compound; case; functional; remark; 0 K thermochemical limit for the reaction [eV]
gas-phase ion-pair formation e⁻ + TeH(NEtMe) → Te(NEtMe)⁺ + H⁻ + e⁻; -; CCSD(T)//ωB97X-D3(BJ); "not checked against measurements; a ground state's spin is unsure"; 9.07
gas-phase dissociative electron attachment e⁻ + isoprene → CH2CHCCH2⁻ + CH3; parent molecule: 2-methyl-1,3-butadiene; CCSD(T)//ωB97X-D3(BJ); not checked against measurements; 3.16
gas-phase dissociative ionization e⁻ + Se(OH)(OiPr) → Se(OiPr)⁺ + OH + 2 e⁻; -; B2GP-PLYP-D3(BJ)//ωB97X-D3(BJ); not checked against measurements; 11.08
ion-pair production in the gas phase (e + CHBrI → CHI⁺ + Br⁻ + e); -; PBE0-D3(BJ)//ωB97X-D3(BJ); not checked against measurements; 8.54
the gas-phase dissociative electron attachment e⁻ + HfCl3(NSi2H6) → HfCl3 + NSi2H6⁻; -; B2GP-PLYP-D3(BJ)//ωB97X-D3(BJ); not checked against measurements; 2.29
gas-phase dissociative ionization e⁻ + Ti(NMe2)(OH)3 → Ti(OH)3⁺ + NMe2 + 2 e⁻; -; PBE0-D3(BJ)//ωB97X-D3(BJ); not checked against measurements; 10.26
gas-phase dissociative ionization e⁻ + Rh(EtCp)(C2H4) → Rh(EtCp) + C2H4⁺ + 2 e⁻; -; r²SCAN-D4//ωB97X-D3(BJ); not checked against measurements; 12.33
gas-phase dissociative ionization e⁻ + BCl3(py) → BCl3 + pyridine⁺ + 2 e⁻; py: pyridine; ωB97M-V//ωB97X-D3(BJ); not checked against measurements; 10.25
dissociative electron attachment to gas-phase ReOCl3 yielding ReOCl2⁻ + Cl; -; PBE0-D3(BJ)//ωB97X-D3(BJ); not checked against measurements; 1.37
gas-phase ion-pair formation e⁻ + ZnCl(dmae) → Zn(dmae)⁺ + Cl⁻ + e⁻; dmae: 2-dimethylaminoethoxo; ωB97M-V//ωB97X-D3(BJ); not checked against measurements; 7.71
gas-phase dissociative ionization e⁻ + NiCl2(NMe3) → NiCl2 + NMe3⁺ + 2 e⁻; -; PBE0-D3(BJ)//ωB97X-D3(BJ); not checked against measurements; 8.92
gas-phase DI channel e⁻ + TaHF2 → 2e⁻ + TaHF⁺ + F; -; B2GP-PLYP-D3(BJ)//ωB97X-D3(BJ); "not checked against measurements; a ground state's spin is unsure"; 14.47
the gas-phase dissociative ionization e⁻ + GeFBr3 → GeFBr2 + Br⁺ + 2 e⁻; -; r²SCAN-D4//ωB97X-D3(BJ); not checked against measurements; 14.93
gas-phase dissociative electron attachment e⁻ + GeH3(NEtMe) → GeH3 + NEtMe⁻; -; r²SCAN-D4//ωB97X-D3(BJ); not checked against measurements; 2.18
gas-phase dissociative electron attachment e⁻ + SiMe(NEt2) → Si(NEt2)⁻ + CH3; -; r²SCAN-D4//ωB97X-D3(BJ); "not checked against measurements; a ground state's spin is unsure"; 2.51
gas-phase dissociative electron attachment e⁻ + RuMe3 → RuMe2⁻ + CH3; -; r²SCAN-D4//ωB97X-D3(BJ); "not checked against measurements; a ground state's spin is unsure"; 1.69